Compound	Space group	Case	Theory	Remark	Result
trigonal In2Ga4P3Sb3	P3m1	-	PBEsol	-	elastic stiffness c33 122.0 GPa; elastic stiffness c44 27.30 GPa; Hill-averaged Poisson ratio 0.268; empirically estimated Vickers hardness 4.835 GPa
monoclinic ordered PbS0.75Se0.25	P2/m	neutral V_S (site 1 of 3), 32-atom cell, from the pure elements	rVV10	-	formation energy E_f 2.43 eV
rhombohedral ordered Cd0.8Hg0.2Se0.4Te0.6	R3m	(010) facet, 4.5 Å film	HSEsol	doubtful: it includes the strain energy of another functional's geometry	γ_surf 0.22 J/m^2
monoclinic Sb4O2S2TeSe	Cm	-	r2SCAN+D3(BJ)	doubtful	direction-averaged hole mass mh (harmonic mean) 0.497 m_e